Relaxed structures from a DFT study of Al(CH3)Cl adsorbed on Al-terminated Al3Ta(110) precovered with 9.3 C per nm²

They can include metastable forms and reference structures, such as a clean host or a free molecule. Learned potentials proposed many of the starting structures, and made any amorphous part.

A slab (Al67C14ClH3Ta18), relaxed in rev-vdW-DF2 with the first 48 atoms held:
103
Lattice="10.8783 0 0 -2.7196 12.8247 0 0 0 25" pbc="T T F"
Al 1.36 2.138 6
Al 4.079 2.138 6
Al 6.799 2.138 6
Al 9.518 2.138 6
Al -1.36 6.412 6
Al 1.36 6.412 6
Al 4.079 6.412 6
Al 6.799 6.412 6
Al -1.36 10.687 6
Al 1.36 10.687 6
Al 4.079 10.687 6
Al 6.799 10.687 6
Al 0 0 7.36
Ta 2.72 0 7.36
Al 5.439 0 7.36
Ta 8.159 0 7.36
Ta 0 4.275 7.36
Al 2.72 4.275 7.36
Ta 5.439 4.275 7.36
Al 8.159 4.275 7.36
Al 0 8.55 7.36
Ta 2.72 8.55 7.36
Al 5.439 8.55 7.36
Ta 8.159 8.55 7.36
Al 1.36 2.138 8.72
Al 4.079 2.138 8.72
Al 6.799 2.138 8.72
Al 9.518 2.138 8.72
Al -1.36 6.412 8.72
Al 1.36 6.412 8.72
Al 4.079 6.412 8.72
Al 6.799 6.412 8.72
Al -1.36 10.687 8.72
Al 1.36 10.687 8.72
Al 4.079 10.687 8.72
Al 6.799 10.687 8.72
Ta 0 0 10.079
Al 2.72 0 10.079
Ta 5.439 0 10.079
Al 8.159 0 10.079
Al 0 4.275 10.079
Ta 2.72 4.275 10.079
Al 5.439 4.275 10.079
Ta 8.159 4.275 10.079
Ta 0 8.55 10.079
Al 2.72 8.55 10.079
Ta 5.439 8.55 10.079
Al 8.159 8.55 10.079
Al 9.455 2.129 11.248
Al 1.363 2.105 11.278
Al 6.659 2.192 11.295
Al 4.158 6.356 11.349
Al 4.016 2.137 11.37
Al -1.315 6.332 11.438
Al -1.239 10.65 11.401
Al 1.376 10.668 11.417
Al 4.209 10.84 11.518
Al 6.952 10.754 11.506
Al 1.36 6.306 11.551
Al 6.83 6.444 11.555
Ta 2.516 0.119 12.678
Ta 0.013 3.919 12.699
Ta 5.387 4.173 12.786
Ta 8.421 8.435 12.797
Ta 2.839 8.561 12.751
Al 10.78 0.419 12.896
Ta 7.877 0.518 12.975
Al 8.122 3.829 12.981
Al 5.718 8.828 13.005
Al 2.689 3.985 13.112
Al 0.163 8.724 13.24
C 1.252 2.155 13.394
C 6.806 2.263 13.419
C 1.586 7.166 13.43
Al 2.457 11.984 13.39
C 7.217 10.113 13.555
C 1.691 10.104 13.716
C 4.371 11.45 13.683
Al 4.871 1.773 13.953
Al -1.843 10.916 13.988
C -1.279 7.401 14.077
Al 5.512 6.416 14.2
C 6.941 5.018 14.29
C 3.929 5.1 14.329
Al 0.256 6.067 14.315
C 4.34 8.149 14.299
C 9.418 0.576 14.353
C 3.779 0.217 14.49
C 9.963 4.28 14.511
Al 6.234 11.468 14.554
Al 8.607 5.813 14.672
Al 2.98 6.713 14.754
Al 3.685 9.995 14.938
Al -0.352 2.226 14.961
Al 0.47 11.171 14.98
Al 2.334 1.677 15.125
Al 6.622 3.315 15.287
Al 4.053 3.62 15.611
Cl 1.458 6.391 16.428
C 3.259 10.238 16.844
H 2.923 11.264 17.064
H 2.473 9.54 17.176
H 4.151 10.043 17.462

A slab (Al67C14ClH3Ta18), relaxed in rev-vdW-DF2 with the first 48 atoms held:
103
Lattice="10.8783 0 0 -2.7196 12.8247 0 0 0 25" pbc="T T F"
Al 1.36 2.138 6
Al 4.079 2.138 6
Al 6.799 2.138 6
Al 9.518 2.138 6
Al -1.36 6.412 6
Al 1.36 6.412 6
Al 4.079 6.412 6
Al 6.799 6.412 6
Al -1.36 10.687 6
Al 1.36 10.687 6
Al 4.079 10.687 6
Al 6.799 10.687 6
Al 0 0 7.36
Ta 2.72 0 7.36
Al 5.439 0 7.36
Ta 8.159 0 7.36
Ta 0 4.275 7.36
Al 2.72 4.275 7.36
Ta 5.439 4.275 7.36
Al 8.159 4.275 7.36
Al 0 8.55 7.36
Ta 2.72 8.55 7.36
Al 5.439 8.55 7.36
Ta 8.159 8.55 7.36
Al 1.36 2.138 8.72
Al 4.079 2.138 8.72
Al 6.799 2.138 8.72
Al 9.518 2.138 8.72
Al -1.36 6.412 8.72
Al 1.36 6.412 8.72
Al 4.079 6.412 8.72
Al 6.799 6.412 8.72
Al -1.36 10.687 8.72
Al 1.36 10.687 8.72
Al 4.079 10.687 8.72
Al 6.799 10.687 8.72
Ta 0 0 10.079
Al 2.72 0 10.079
Ta 5.439 0 10.079
Al 8.159 0 10.079
Al 0 4.275 10.079
Ta 2.72 4.275 10.079
Al 5.439 4.275 10.079
Ta 8.159 4.275 10.079
Ta 0 8.55 10.079
Al 2.72 8.55 10.079
Ta 5.439 8.55 10.079
Al 8.159 8.55 10.079
Al 1.278 2.067 11.207
Al 9.448 2.078 11.282
Al 4.083 2.165 11.264
Al 6.738 2.2 11.293
Al 4.168 6.363 11.376
Al 6.846 6.415 11.375
Al 4.153 10.767 11.433
Al 6.863 10.789 11.407
Al -1.286 6.319 11.548
Al -1.309 10.663 11.51
Al 1.422 6.301 11.649
Al 1.397 10.773 11.63
Ta -0.02 3.868 12.615
Ta 2.598 0.369 12.691
Ta 8.283 8.386 12.799
Ta 7.979 0.374 12.865
Ta 5.433 4.149 12.873
Ta 2.891 8.541 12.874
Al 0.001 0.128 13.044
Al 2.59 3.529 12.973
Al 8.193 3.783 13.039
Al 5.551 8.977 12.984
Al 5.295 0.737 13.271
C 1.161 2.049 13.346
Al 0.187 8.583 13.26
C 6.748 2.229 13.386
C 1.678 10.132 13.7
C -1.416 7.106 13.772
C 1.65 7.058 13.764
Al 6.164 6.598 13.88
Al 0.156 5.927 14.137
Al 3.595 11.004 14.056
C 3.855 4.219 14.285
C 6.967 4.858 14.325
C 4.543 7.699 14.304
Al -2.194 10.406 14.342
C 9.38 0.466 14.369
Al 3.339 6.15 14.4
C 6.872 9.648 14.433
C -1.253 12.054 14.366
C 9.955 4.168 14.495
C 3.833 0.689 14.64
Al 0.681 11.549 14.63
Al 10.395 2.195 14.835
Al 6.052 11.448 14.804
Al 8.61 5.615 15.076
Al 1.854 1.01 15.233
Al 4.235 2.529 15.337
Al 6.697 3.104 15.254
Al 5.316 8.979 15.639
Cl 8.596 6.356 17.087
C 5.3 8.691 17.578
H 5.778 7.726 17.814
H 4.27 8.667 17.967
H 5.847 9.478 18.118

A slab (Al67C14ClH3Ta18), relaxed in rev-vdW-DF2 with the first 48 atoms held:
103
Lattice="10.8783 0 0 -2.7196 12.8247 0 0 0 25" pbc="T T F"
Al 1.36 2.138 6
Al 4.079 2.138 6
Al 6.799 2.138 6
Al 9.518 2.138 6
Al -1.36 6.412 6
Al 1.36 6.412 6
Al 4.079 6.412 6
Al 6.799 6.412 6
Al -1.36 10.687 6
Al 1.36 10.687 6
Al 4.079 10.687 6
Al 6.799 10.687 6
Al 0 0 7.36
Ta 2.72 0 7.36
Al 5.439 0 7.36
Ta 8.159 0 7.36
Ta 0 4.275 7.36
Al 2.72 4.275 7.36
Ta 5.439 4.275 7.36
Al 8.159 4.275 7.36
Al 0 8.55 7.36
Ta 2.72 8.55 7.36
Al 5.439 8.55 7.36
Ta 8.159 8.55 7.36
Al 1.36 2.138 8.72
Al 4.079 2.138 8.72
Al 6.799 2.138 8.72
Al 9.518 2.138 8.72
Al -1.36 6.412 8.72
Al 1.36 6.412 8.72
Al 4.079 6.412 8.72
Al 6.799 6.412 8.72
Al -1.36 10.687 8.72
Al 1.36 10.687 8.72
Al 4.079 10.687 8.72
Al 6.799 10.687 8.72
Ta 0 0 10.079
Al 2.72 0 10.079
Ta 5.439 0 10.079
Al 8.159 0 10.079
Al 0 4.275 10.079
Ta 2.72 4.275 10.079
Al 5.439 4.275 10.079
Ta 8.159 4.275 10.079
Ta 0 8.55 10.079
Al 2.72 8.55 10.079
Ta 5.439 8.55 10.079
Al 8.159 8.55 10.079
Al 1.43 2.066 11.267
Al 9.586 2.135 11.261
Al 4.067 2.186 11.29
Al 6.784 2.202 11.251
Al 6.888 10.712 11.34
Al 1.306 6.353 11.378
Al 4.142 6.362 11.383
Al 6.809 6.413 11.402
Al -1.323 10.673 11.48
Al 4.125 10.866 11.498
Al 9.527 6.361 11.601
Al 1.371 10.649 11.591
Ta 0.263 3.899 12.716
Ta 5.414 4.146 12.697
Ta 2.718 0.233 12.787
Ta 8.14 0.397 12.817
Ta 8.082 8.503 12.808
Al 5.421 0.659 12.935
Al 8.198 3.661 13.05
Al -0.095 8.699 13.046
Al 0.092 0.213 13.132
Ta 2.733 8.099 13.174
C 6.877 2.092 13.336
Al 5.485 9.332 13.335
C 1.188 2.062 13.366
Al 2.747 5.319 13.4
C 4.686 11.236 13.473
C 1.573 9.824 13.553
Al 3.07 2.843 13.689
C -1.377 7.163 13.68
Al 5.855 6.602 13.831
Al 0.193 6.072 14.191
C 4.479 7.974 14.225
C 7.182 9.794 14.263
C 9.434 0.502 14.41
C 9.869 4.187 14.381
C 6.784 4.825 14.378
Al -1.923 10.434 14.42
Al 3.017 10.998 14.437
C 1.816 12.622 14.45
C -1.197 12.202 14.505
Al 8.511 5.685 14.645
C 1.915 6.843 14.578
Al 0.509 11.171 14.584
Al 6.249 11.457 14.738
Al 10.355 2.244 14.941
Al 6.313 2.982 15.091
Al 1.711 1.105 15.526
Al 4.328 1.372 15.633
Al 3.357 7.582 15.787
Cl 3.113 9.972 16.543
H 4.155 5.593 17.171
C 3.894 6.636 17.414
H 4.772 7.111 17.878
H 3.081 6.613 18.155

A slab (Al67C14ClH3Ta18), relaxed in rev-vdW-DF2 with the first 48 atoms held:
103
Lattice="10.8783 0 0 -2.7196 12.8247 0 0 0 25" pbc="T T F"
Al 1.36 2.138 6
Al 4.079 2.138 6
Al 6.799 2.138 6
Al 9.518 2.138 6
Al -1.36 6.412 6
Al 1.36 6.412 6
Al 4.079 6.412 6
Al 6.799 6.412 6
Al -1.36 10.687 6
Al 1.36 10.687 6
Al 4.079 10.687 6
Al 6.799 10.687 6
Al 0 0 7.36
Ta 2.72 0 7.36
Al 5.439 0 7.36
Ta 8.159 0 7.36
Ta 0 4.275 7.36
Al 2.72 4.275 7.36
Ta 5.439 4.275 7.36
Al 8.159 4.275 7.36
Al 0 8.55 7.36
Ta 2.72 8.55 7.36
Al 5.439 8.55 7.36
Ta 8.159 8.55 7.36
Al 1.36 2.138 8.72
Al 4.079 2.138 8.72
Al 6.799 2.138 8.72
Al 9.518 2.138 8.72
Al -1.36 6.412 8.72
Al 1.36 6.412 8.72
Al 4.079 6.412 8.72
Al 6.799 6.412 8.72
Al -1.36 10.687 8.72
Al 1.36 10.687 8.72
Al 4.079 10.687 8.72
Al 6.799 10.687 8.72
Ta 0 0 10.079
Al 2.72 0 10.079
Ta 5.439 0 10.079
Al 8.159 0 10.079
Al 0 4.275 10.079
Ta 2.72 4.275 10.079
Al 5.439 4.275 10.079
Ta 8.159 4.275 10.079
Ta 0 8.55 10.079
Al 2.72 8.55 10.079
Ta 5.439 8.55 10.079
Al 8.159 8.55 10.079
Al 1.431 2.066 11.267
Al 9.586 2.135 11.261
Al 4.067 2.186 11.29
Al 6.784 2.201 11.251
Al 6.888 10.712 11.341
Al 1.306 6.354 11.378
Al 4.142 6.362 11.382
Al 6.809 6.414 11.402
Al -1.323 10.673 11.48
Al 4.125 10.866 11.498
Al 9.527 6.36 11.601
Al 1.371 10.649 11.592
Ta 0.263 3.899 12.716
Ta 5.415 4.146 12.697
Ta 2.718 0.234 12.787
Ta 8.14 0.396 12.817
Ta 8.083 8.503 12.808
Al 5.421 0.66 12.937
Al 8.197 3.661 13.05
Al -0.094 8.698 13.046
Al 0.092 0.213 13.132
Ta 2.735 8.099 13.176
C 6.877 2.092 13.336
Al 5.485 9.331 13.335
C 1.188 2.061 13.365
Al 2.747 5.319 13.4
C 4.686 11.235 13.474
C 1.573 9.823 13.553
Al 3.07 2.844 13.69
C -1.377 7.163 13.679
Al 5.857 6.602 13.831
Al 0.193 6.071 14.192
C 4.48 7.973 14.226
C 7.182 9.793 14.264
C 9.434 0.501 14.409
C 9.87 4.187 14.382
C 6.786 4.825 14.377
Al -1.924 10.435 14.417
Al 3.017 10.997 14.437
C -1.197 12.202 14.507
C 1.817 12.622 14.451
Al 8.512 5.685 14.646
C 1.915 6.843 14.578
Al 0.51 11.171 14.583
Al 6.249 11.457 14.738
Al 10.355 2.244 14.941
Al 6.313 2.982 15.091
Al 1.711 1.105 15.526
Al 4.328 1.372 15.634
Al 3.358 7.583 15.788
Cl 3.116 9.97 16.544
H 4.177 5.594 17.157
C 3.888 6.627 17.412
H 4.743 7.115 17.903
H 3.059 6.573 18.133

A slab (Al67C14ClH3Ta18), relaxed in rev-vdW-DF2 with the first 48 atoms held:
103
Lattice="10.8783 0 0 -2.7196 12.8247 0 0 0 25" pbc="T T F"
Al 1.36 2.138 6
Al 4.079 2.138 6
Al 6.799 2.138 6
Al 9.518 2.138 6
Al -1.36 6.412 6
Al 1.36 6.412 6
Al 4.079 6.412 6
Al 6.799 6.412 6
Al -1.36 10.687 6
Al 1.36 10.687 6
Al 4.079 10.687 6
Al 6.799 10.687 6
Al 0 0 7.36
Ta 2.72 0 7.36
Al 5.439 0 7.36
Ta 8.159 0 7.36
Ta 0 4.275 7.36
Al 2.72 4.275 7.36
Ta 5.439 4.275 7.36
Al 8.159 4.275 7.36
Al 0 8.55 7.36
Ta 2.72 8.55 7.36
Al 5.439 8.55 7.36
Ta 8.159 8.55 7.36
Al 1.36 2.138 8.72
Al 4.079 2.138 8.72
Al 6.799 2.138 8.72
Al 9.518 2.138 8.72
Al -1.36 6.412 8.72
Al 1.36 6.412 8.72
Al 4.079 6.412 8.72
Al 6.799 6.412 8.72
Al -1.36 10.687 8.72
Al 1.36 10.687 8.72
Al 4.079 10.687 8.72
Al 6.799 10.687 8.72
Ta 0 0 10.079
Al 2.72 0 10.079
Ta 5.439 0 10.079
Al 8.159 0 10.079
Al 0 4.275 10.079
Ta 2.72 4.275 10.079
Al 5.439 4.275 10.079
Ta 8.159 4.275 10.079
Ta 0 8.55 10.079
Al 2.72 8.55 10.079
Ta 5.439 8.55 10.079
Al 8.159 8.55 10.079
Al 9.462 2.077 11.324
Al 6.604 2.178 11.252
Al 3.903 2.108 11.389
Al 6.828 6.41 11.377
Al 9.496 6.406 11.396
Al -1.26 10.629 11.357
Al 1.379 10.599 11.391
Al 6.929 10.678 11.36
Al 4.063 10.763 11.443
Al 1.416 6.373 11.469
Al 4.136 6.47 11.543
Al 1.265 2.027 11.64
Ta 8.192 8.486 12.733
Ta 0.111 12.624 12.664
Al 7.989 3.808 12.784
Ta -0.271 4.269 12.833
Ta 7.673 0.415 12.909
Ta 2.659 8.405 12.864
Ta 5.298 4.182 12.955
Al -0.045 8.621 12.959
Al 5.457 9.317 13.098
Al 8.129 12.488 13.082
Al 2.395 4.158 13.165
C 6.604 2.267 13.366
C -1.084 6.821 13.413
C 7.412 10.398 13.449
C 4.522 11.194 13.465
C 4.457 7.648 13.611
Al 4.887 1.238 13.719
C 0.977 2.767 13.692
Al 2.503 11.134 13.699
C 6.825 5.122 13.96
Al 6.248 6.976 13.956
C 9.346 0.47 14.136
Al 0.732 6.438 14.149
Al -1.556 10.41 14.271
C 3.856 4.501 14.442
C -1.043 12.319 14.423
Al 8.632 5.727 14.483
Al 10.122 2.176 14.562
C 9.135 3.822 14.58
Al 6.148 11.453 14.616
Al 2.014 1.507 14.732
Al 3.534 6.421 14.872
Al 7.143 3.392 15.169
C 1.939 7.465 15.166
Al 0.771 12.27 15.424
C 3.825 1.383 15.466
Al 2.3 9.24 15.749
Al 4.576 3.164 15.768
H 4.709 9.333 16.644
Cl 0.512 10.529 16.891
C 3.75 9.759 16.986
H 3.868 10.852 17.065
H 3.555 9.372 18

A slab (Al66C13Ta18), relaxed in rev-vdW-DF2 with the first 48 atoms held:
97
Lattice="10.8783 0 0 -2.7196 12.8247 0 0 0 25" pbc="T T F"
Al 1.36 2.138 6
Al 4.079 2.138 6
Al 6.799 2.138 6
Al 9.518 2.138 6
Al -1.36 6.412 6
Al 1.36 6.412 6
Al 4.079 6.412 6
Al 6.799 6.412 6
Al -1.36 10.687 6
Al 1.36 10.687 6
Al 4.079 10.687 6
Al 6.799 10.687 6
Al 0 0 7.36
Ta 2.72 0 7.36
Al 5.439 0 7.36
Ta 8.159 0 7.36
Ta 0 4.275 7.36
Al 2.72 4.275 7.36
Ta 5.439 4.275 7.36
Al 8.159 4.275 7.36
Al 0 8.55 7.36
Ta 2.72 8.55 7.36
Al 5.439 8.55 7.36
Ta 8.159 8.55 7.36
Al 1.36 2.138 8.72
Al 4.079 2.138 8.72
Al 6.799 2.138 8.72
Al 9.518 2.138 8.72
Al -1.36 6.412 8.72
Al 1.36 6.412 8.72
Al 4.079 6.412 8.72
Al 6.799 6.412 8.72
Al -1.36 10.687 8.72
Al 1.36 10.687 8.72
Al 4.079 10.687 8.72
Al 6.799 10.687 8.72
Ta 0 0 10.079
Al 2.72 0 10.079
Ta 5.439 0 10.079
Al 8.159 0 10.079
Al 0 4.275 10.079
Ta 2.72 4.275 10.079
Al 5.439 4.275 10.079
Ta 8.159 4.275 10.079
Ta 0 8.55 10.079
Al 2.72 8.55 10.079
Ta 5.439 8.55 10.079
Al 8.159 8.55 10.079
Al 4.022 2.202 11.245
Al 6.79 2.22 11.242
Al 1.373 2.046 11.263
Al 9.529 2.095 11.261
Al 4.18 6.367 11.383
Al 6.829 6.412 11.369
Al 6.885 10.699 11.356
Al 4.147 10.807 11.442
Al -1.32 10.652 11.498
Al 1.346 10.671 11.538
Al 1.37 6.304 11.565
Al -1.329 6.355 11.57
Ta 0.073 3.824 12.661
Ta 5.374 4.156 12.729
Ta 2.696 0.222 12.787
Ta 8.054 0.361 12.817
Ta 8.147 8.479 12.821
Ta 2.786 8.451 12.94
Al 5.334 1.042 13.006
Al 8.156 3.775 13.013
Al 0.046 0.236 13.115
Al 0.016 8.598 13.182
C 6.943 2.174 13.348
Al 2.822 3.343 13.333
C 1.192 2.076 13.382
Al 5.498 9.237 13.41
C 4.698 11.122 13.465
C 1.606 6.987 13.627
C -1.419 7.126 13.733
C 1.481 10.005 13.669
Al 6.039 6.632 13.822
Al 3.373 6.011 14.018
C 4.388 7.74 14.023
Al 2.889 11.366 13.979
Al 0.114 5.936 14.111
C 7.181 9.749 14.317
C 4.433 0.059 14.415
C 9.377 0.463 14.399
C 6.838 4.863 14.376
Al -1.924 10.457 14.37
C 9.881 4.165 14.454
C -1.214 12.232 14.519
Al 6.245 11.412 14.731
Al 8.534 5.652 14.769
Al 0.526 11.343 14.849
Al 10.244 2.213 14.973
Al 6.411 3.049 15.134
Al 1.678 1.227 15.408
Al 4.216 1.736 15.517
